compound	space group	expt.	theory	result
Fr₂SbF₈	C2/m	-	r2SCAN shifted to the HSE06 gap	refractive index at 589 nm for light polarized along b 1.39; refractive index at 589 nm for light polarized at 18° to a 1.40; principal index of refraction at λ = 589 nm with vibration direction 41° from c 1.53
MgZnSeS	R3m	-	r2SCAN shifted to the HSE06 gap	ordinary-ray index of refraction at a wavelength of 589 nm 2.33; refractive index n in the crystallographic c direction at λ = 589 nm 2.27
FeTiRuO6	P-31c	-	r2SCAN+U shifted to the HSE06 gap	ordinary-ray index of refraction at a wavelength of 589 nm 3.21; refractive index n in the crystallographic c direction at λ = 589 nm 3.07
C₁₃H₁₃NO₂	Cc	-	r2SCAN+rVV10 shifted to the HSE06 gap	refractive index at 589 nm for light polarized along b 1.66; principal index of refraction at λ = 589 nm with vibration direction 33° from c 1.80; refractive index at 589 nm for light polarized at 44° to a 1.88
NiMn₃O₈	R3̄m	-	r2SCAN+U shifted to the HSE06 gap	ordinary-ray index of refraction at a wavelength of 589 nm 2.71; refractive index n in the crystallographic c direction at λ = 589 nm 2.84
Cs₃Sm₃PuS₈	R3̄m	-	r2SCAN+rVV10 shifted to the HSE06 gap	ordinary-ray index of refraction at a wavelength of 589 nm 2.46; refractive index n in the crystallographic c direction at λ = 589 nm 2.12
Li₂HgMnCl₆	R3	-	r2SCAN+U shifted to the HSE06 gap	ordinary-ray index of refraction at a wavelength of 589 nm 1.95; refractive index n in the crystallographic c direction at λ = 589 nm 1.93
LiVH₄P₄O₁₄	P1̄	-	r2SCAN+U+rVV10 shifted to the HSE06 gap	589 nm refractive index along an indicatrix axis inclined at 29° to b 1.58; principal refractive index at 589 nm (axis close to the bc-plane normal) 1.64; principal index of refraction at λ = 589 nm with vibration direction 31° from c 1.65
C₁₆H₁₃ClN₂S	P1̄	-	r2SCAN+rVV10 shifted to the HSE06 gap	refractive index at 589 nm for light polarized at 37° to a 1.62; 589 nm refractive index along an indicatrix axis inclined at 26° to b 2.13; principal index of refraction at λ = 589 nm with vibration direction 51° from c 2.95
MgFe3O(PO4)3	P21/m	-	r2SCAN+U shifted to the HSE06 gap	principal index of refraction at λ = 589 nm with vibration direction 22° from c 1.84; refractive index at 589 nm for light polarized along b 1.89; refractive index at 589 nm for light polarized at 33° to a 1.90
C8H20AgBiI5N	P-1	-	r2SCAN+rVV10 shifted to the HSE06 gap	589 nm refractive index along an indicatrix axis inclined at 22° to b 2.13; principal index of refraction at λ = 589 nm with vibration direction 23° from c 2.15; refractive index at 589 nm for light polarized at 31° to a 2.19
Cs2NdGdS4	P-3m1	-	r2SCAN+rVV10 shifted to the HSE06 gap	ordinary-ray index of refraction at a wavelength of 589 nm 2.33; refractive index n in the crystallographic c direction at λ = 589 nm 2.24
LiMnCrO₄	Imma	-	r2SCAN+U shifted to the HSE06 gap	refractive index along the a axis at 589 nm 2.35; refractive index at 589 nm for light polarized along b 2.25; refractive index n in the crystallographic c direction at λ = 589 nm 2.36
RbSeO₃F	Pnma	-	r2SCAN shifted to the HSE06 gap	refractive index along the a axis at 589 nm 1.56; refractive index at 589 nm for light polarized along b 1.62; refractive index n in the crystallographic c direction at λ = 589 nm 1.61
MgVP₂O₇	P1̄	-	r2SCAN+U shifted to the HSE06 gap	principal index of refraction at λ = 589 nm with vibration direction 23° from c 1.68; 589 nm refractive index along an indicatrix axis inclined at 27° to b 1.70; refractive index at 589 nm for light polarized at 16° to a 1.72
CsNaIn₂I₄	P2/m	-	r2SCAN+rVV10 shifted to the HSE06 gap	refractive index along the a axis at 589 nm 2.23; refractive index at 589 nm for light polarized along b 2.23; RI (λ = 589 nm, ⊥ ab plane) 2.25
Mg₃TeO₆ (magnesium orthotellurate)	P2₁/c	-	r2SCAN shifted to the HSE06 gap	refractive index at 589 nm for light polarized along b 1.80; refractive index at 589 nm for light polarized at 24° to a 1.82; principal index of refraction at λ = 589 nm with vibration direction 58° from c 1.82
Li₂HgO₂	I4/mmm	-	r2SCAN shifted to the HSE06 gap	ordinary-ray index of refraction at a wavelength of 589 nm 2.12; refractive index n in the crystallographic c direction at λ = 589 nm 2.56
Ca(OH)2	C2/c	Ca(OH)2 (hexagonal, P-3m1): refractive index 1.574 (at 589 nm, in the basal plane, 298 K)	r2SCAN shifted to the HSE06 gap	589 nm index of refraction with vibration direction nearly normal to (001) 1.64; refractive index at 589 nm for light polarized along b 1.64; refractive index at 589 nm for light polarized at 5° to a 1.65
Na3Nd2YS6	C2/m	-	r2SCAN shifted to the HSE06 gap	RI (λ = 589 nm, ⊥ ab plane) 2.24; refractive index along the a axis at 589 nm 2.39; refractive index at 589 nm for light polarized along b 2.39
Ag₃Hf₂F₁₄	P1̄	-	r2SCAN shifted to the HSE06 gap	principal index of refraction at λ = 589 nm with vibration direction 32° from c 1.58; refractive index at 589 nm for light polarized at 53° to a 1.81; 589 nm refractive index along an indicatrix axis inclined at 44° to b 2.18
BaLa3Cr3TiO12	Pmmm	-	r2SCAN+U shifted to the HSE06 gap	refractive index along the a axis at 589 nm 2.31; refractive index at 589 nm for light polarized along b 2.33; refractive index n in the crystallographic c direction at λ = 589 nm 2.35
Li(NH3)Cl	Cmc21	-	r2SCAN+rVV10 shifted to the HSE06 gap	refractive index along the a axis at 589 nm 1.57; refractive index at 589 nm for light polarized along b 1.57; refractive index n in the crystallographic c direction at λ = 589 nm 1.55
Li₂Hf(BO₃)₂	P3̄	-	r2SCAN+rVV10 shifted to the HSE06 gap	ordinary-ray index of refraction at a wavelength of 589 nm 1.74; refractive index n in the crystallographic c direction at λ = 589 nm 1.67
NaYTe2	R-3m	-	r2SCAN shifted to the HSE06 gap with spin–orbit coupling	ordinary-ray index of refraction at a wavelength of 589 nm 2.96; refractive index n in the crystallographic c direction at λ = 589 nm 2.68
BiZnF₅	C2/c	-	r2SCAN shifted to the HSE06 gap with spin–orbit coupling	principal index of refraction at λ = 589 nm with vibration direction 4° from c 1.65; principal refractive index at 589 nm (axis close to the bc-plane normal) 1.68; refractive index at 589 nm for light polarized along b 1.68
Hf3Au4Sn4	I-42m	-	r2SCAN shifted to the HSE06 gap	ordinary-ray index of refraction at a wavelength of 589 nm 5.65; refractive index n in the crystallographic c direction at λ = 589 nm 6.09
Sr₃Si₂B₆O₁₆	P1̄	-	r2SCAN shifted to the HSE06 gap	589 nm refractive index along an indicatrix axis inclined at 10° to b 1.65; principal index of refraction at λ = 589 nm with vibration direction 30° from c 1.67; refractive index at 589 nm for light polarized at 15° to a 1.67
K4CuNp3O12	I4/mmm	-	r2SCAN shifted to the HSE06 gap	ordinary-ray index of refraction at a wavelength of 589 nm 2.23; refractive index n in the crystallographic c direction at λ = 589 nm 2.08
Tl₃Bi₃PaSe₈	R3̄m	-	r2SCAN+rVV10 shifted to the HSE06 gap	ordinary-ray index of refraction at a wavelength of 589 nm 3.86; refractive index n in the crystallographic c direction at λ = 589 nm 3.90
CsTl2IF2	P21/m	-	r2SCAN shifted to the HSE06 gap with spin–orbit coupling	refractive index at 589 nm for light polarized along b 2.06; refractive index at 589 nm for light polarized at 36° to a 2.11; principal index of refraction at λ = 589 nm with vibration direction 47° from c 2.23
LiIn₂GaI₄	P2/m	-	r2SCAN+rVV10 shifted to the HSE06 gap	refractive index at 589 nm for light polarized at 6° to a 2.94; refractive index at 589 nm for light polarized along b 2.95; 589 nm index of refraction with vibration direction nearly normal to (001) 3.13